Computed values

## BaSi4O9 (C2, monoclinic)
GW (G₀W₀@PBEsol) results
calculated band gap E_g: 6.7 eV

## monoclinic barium carbonate (P2_1/m, monoclinic)
HSE results
calculated band gap E_g: 6.3 eV